Computed values

An O atom (bonded to 1 In and 2 Ga; 2.43 Å from the defect) at an O vacancy holding one H (charge +1; as H on metal; the missing O was bonded to 2 In and 2 Ga; nearest metals Ga at 1.9 Å, In at 2.1 Å, In at 2.3 Å, Ga at 2.5 Å and Ga at 3.7 Å) in a-InGaO (In:Ga = 1:2) was studied in HSE06 on r²SCAN geometries (remark: such values missed their lab check; a learned potential made the glass; the structure isn't a minimum in HSE06), where its quadrupole coupling C_Q of ¹⁷O equals 5.29 MHz.

Within LAK on r²SCAN geometries, an O atom (of a hydroxyl; neighbours Ga at 1.83 Å (which has 4 O); H at 0.983 Å; 0.98 Å from the defect) at interstitial H (charge -1; as a hydroxyl; nearest metals Ga at 2.3 Å, Ga at 2.5 Å, Ga at 2.6 Å, Ga at 2.7 Å and Ga at 2.7 Å) in a-InGaO (In:Ga = 1:5) (remark: such values missed their lab check; a learned potential made the glass; metals trap two of the electrons, and in HSE06 such forms are almost never as stable as charge +1; includes a lasting rearrangement of the glass; the sign means little, as η is near 1) is found to have a quadrupole coupling C_Q of ¹⁷O of -5.84 MHz and a field-gradient asymmetry η of 0.96.

Within r2SCAN meta-GGA, an O atom (bonded to 1 In, 1 Ga and 1 Zn; 3.14 Å from the defect) at interstitial H (charge -1; as a hydroxyl; nearest metals Zn at 2.3 Å, Ga at 2.3 Å, In at 2.5 Å, Ga at 2.8 Å and Ga at 3.0 Å) in amorphous In-Ga-Zn oxide (In:Ga:Zn = 1:4:1) (remark: such values missed their lab check; a learned potential made the glass; metals trap two of the electrons, and in HSE06 such forms are almost never as stable as charge +1; the sign means little, as η is near 1) is found to have a quadrupole coupling C_Q of ¹⁷O of -4.16 MHz and a field-gradient asymmetry η of 0.92.

An O atom (bonded to 2 In and 2 Ga; to 1 In and 2 Ga without the defect; 2.94 Å from the defect) at an O vacancy holding one H (charge +1; as H on metal; the missing O was bonded to 1 In, 2 Ga and 1 Zn; nearest metals Ga at 1.8 Å, Zn at 2.2 Å, In at 2.4 Å, Ga at 3.1 Å and Zn at 3.5 Å) in amorphous indium gallium zinc oxide with an atomic ratio of In:Ga:Zn = 2:3:1 was studied in HSE06 on r²SCAN geometries (remark: such values missed their lab check; a learned potential made the glass; includes a lasting rearrangement of the glass), where its quadrupole coupling C_Q of ¹⁷O equals 2.81 MHz.

Within r2SCAN meta-GGA, an O atom (bonded to 2 In and 2 Zn; 3.24 Å from the defect) at an O vacancy holding one H (charge -1; as H on metal; the missing O was bonded to 3 In; nearest metals In at 1.8 Å, In at 2.0 Å, In at 3.0 Å, In at 3.5 Å and Zn at 3.5 Å) in a-InZnO (In:Zn = 2:1) (remark: such values missed their lab check; a learned potential made the glass; it may ionize in a larger cell; metals trap two of the electrons, and in HSE06 such forms are almost never as stable as charge +1; includes a lasting rearrangement of the glass) is found to have a quadrupole coupling C_Q of ¹⁷O of 2.26 MHz and a field-gradient asymmetry η of 0.49.

An O atom (bonded to 1 Ga and 3 Zn; to 1 Ga and 2 Zn without the defect; 2.71 Å from the defect) at interstitial H (charge +1; as a hydroxyl; nearest metals Ga at 2.3 Å, Zn at 2.4 Å, Zn at 2.5 Å, Ga at 2.7 Å and Ga at 2.8 Å) in a-GaZnO (Ga:Zn = 1:1) was studied in LAK on r²SCAN geometries (remark: such values missed their lab check; a learned potential made the glass), where its quadrupole coupling C_Q of ¹⁷O equals -3.54 MHz.

An O atom (bonded to 2 In, 1 Ga and 1 Zn at 1.86 to 2.29 Å) in amorphous indium gallium zinc oxide with an atomic ratio of In:Ga:Zn = 5:1:3 (undefected host, quenched structure no. 6) was studied in r2SCAN meta-GGA (remark: such values missed their lab check; a learned potential made the glass; the sign means little, as η is near 1), where its quadrupole coupling C_Q of ¹⁷O equals -2.72 MHz and its field-gradient asymmetry η equals 0.92.

Within r2SCAN meta-GGA, an O atom (bonded to 2 In and 1 Ga; 3.00 Å from the defect) at an O vacancy (charge 0; the missing O was bonded to 2 In and 1 Ga; nearest metals In at 1.6 Å, Ga at 1.6 Å, In at 2.3 Å, In at 3.2 Å and Ga at 3.5 Å) in a-InGaO (In:Ga = 3:1) (remark: such values missed their lab check; a learned potential made the glass) is found to have a quadrupole coupling C_Q of ¹⁷O of 4.93 MHz and a field-gradient asymmetry η of 0.50.

An O atom (bonded to 2 Ga and 1 Zn; 3.81 Å from the defect) at an O vacancy holding one H (charge +1; as H on metal; the missing O was bonded to 1 In and 2 Zn; nearest metals Zn at 1.9 Å, Zn at 1.9 Å, In at 2.8 Å, Ga at 3.2 Å and Ga at 3.4 Å) in amorphous In-Ga-Zn oxide (In:Ga:Zn = 1:1:2) was studied in r2SCAN meta-GGA (remark: such values missed their lab check; a learned potential made the glass), where its quadrupole coupling C_Q of ¹⁷O equals 5.55 MHz and its field-gradient asymmetry η equals 0.78.

An O atom (bonded to 1 Ga and 3 Zn at 1.86 to 2.12 Å) in a-GaZnO (Ga:Zn = 1:2) (undefected host, quenched structure no. 7) was studied in r2SCAN meta-GGA (remark: such values missed their lab check; a learned potential made the glass), where its quadrupole coupling C_Q of ¹⁷O equals -2.75 MHz and its field-gradient asymmetry η equals 0.51.

An O atom (bonded to 3 Ga; 3.46 Å from the defect) (the lower in coupling of 2 such) at interstitial H (charge +1; as a hydroxyl; nearest metals Ga at 2.3 Å, Ga at 2.3 Å, Ga at 2.5 Å, Ga at 2.5 Å and Ga at 3.1 Å) in amorphous Ga2O3 was studied in LAK on r²SCAN geometries (remark: such values missed their lab check; a learned potential made the glass), where its quadrupole coupling C_Q of ¹⁷O equals 6.07 MHz.

An O atom (bonded to 1 Ga and 3 Zn; 2.79 Å from the defect) at an O vacancy with one H 4.2 Å away (charge -1; as H on metal; the missing O was bonded to 1 In and 3 Zn; the metals nearest to the vacant site are Ga at 1.5 Å, In at 1.8 Å, Zn at 2.5 Å, Zn at 2.6 Å and Zn at 3.3 Å) in amorphous indium gallium zinc oxide with an atomic ratio of In:Ga:Zn = 1:1:4 was studied in HSE06 on r²SCAN geometries (remark: such values missed their lab check; a learned potential made the glass; metals trap two of the electrons, and in HSE06 such forms are almost never as stable as charge +1), where its quadrupole coupling C_Q of ¹⁷O equals 2.82 MHz.

Within LAK on r²SCAN geometries, an O atom (bonded to 1 In and 2 Ga; 3.34 Å from the defect) at interstitial H (charge -1; as a hydroxyl; nearest metals Zn at 2.3 Å, Zn at 2.4 Å, Ga at 2.7 Å, Zn at 2.9 Å and Ga at 3.0 Å) in amorphous indium gallium zinc oxide with an atomic ratio of In:Ga:Zn = 2:1:3 (remark: such values missed their lab check; a learned potential made the glass; it may ionize in a larger cell; metals trap two of the electrons, and in HSE06 such forms are almost never as stable as charge +1) is found to have a quadrupole coupling C_Q of ¹⁷O of 5.00 MHz.

Within r2SCAN meta-GGA, an O atom (of a hydroxyl; neighbours Ga at 1.93 Å (which has 4 O), Zn at 2.07 Å (4 O), Zn at 2.31 Å (5 O); H at 0.969 Å; 0.97 Å from the defect) at interstitial H (charge +1; as a hydroxyl; nearest metals Ga at 2.5 Å, Zn at 2.6 Å, Zn at 2.9 Å, Zn at 2.9 Å and Zn at 3.0 Å) in a-GaZnO (Ga:Zn = 1:5) (remark: such values missed their lab check; a learned potential made the glass) is found to have a quadrupole coupling C_Q of ¹⁷O of -6.78 MHz and a field-gradient asymmetry η of 0.49.

An O atom (bonded to 4 In; 2.83 Å from the defect) at an O vacancy (charge 0; the missing O was bonded to 3 In and 1 Zn; nearest metals In at 1.9 Å, In at 2.2 Å, Zn at 2.5 Å, In at 2.6 Å and Ga at 3.2 Å) in amorphous indium gallium zinc oxide with an atomic ratio of In:Ga:Zn = 4:1:1 was studied in LAK on r²SCAN geometries (remark: such values missed their lab check; a learned potential made the glass), where its quadrupole coupling C_Q of ¹⁷O equals 2.55 MHz.

Within r2SCAN meta-GGA, an O atom (bonded to 2 In, 1 Ga and 1 Zn; 3.59 Å from the defect) at an O vacancy (charge 0; the missing O was bonded to 2 In and 1 Ga; nearest metals Ga at 1.5 Å, In at 1.6 Å, In at 2.3 Å, In at 3.2 Å and In at 3.5 Å) in amorphous indium gallium zinc oxide with an atomic ratio of In:Ga:Zn = 10:1:1 (remark: such values missed their lab check; a learned potential made the glass) is found to have a quadrupole coupling C_Q of ¹⁷O of 3.54 MHz and a field-gradient asymmetry η of 0.56.